DFT results

Calculations on Mg4IrAu2 [R-3m] with r2SCAN yield a nearest-neighbour Mg–Au distance of 2.73 Å and a nearest-neighbour Mg–Ir distance of 2.75 Å. Calculations on cubic Sr4CuRu3O12 [Im-3m, no. 229] with r2SCAN yield a nearest-neighbour Ru–O distance of 1.91 Å, a nearest-neighbour Cu–O distance of 2.02 Å and a nearest-neighbour Sr–O distance of 2.78 Å. Calculations on cubic La7Zn [Fm-3m, no. 225] with r2SCAN yield a shortest La–La distance of 3.60 Å and a nearest-neighbour La–Zn distance of 3.60 Å. Calculations on triclinic Na3EuTi2Nb2O12 [P1, no. 1] with r2SCAN yield a nearest-neighbour Ti–O distance of 1.82 Å, a nearest-neighbour Nb–O distance of 1.85 Å, a nearest-neighbour Na–O distance of 2.30 Å and a nearest-neighbour Eu–O distance of 2.33 Å.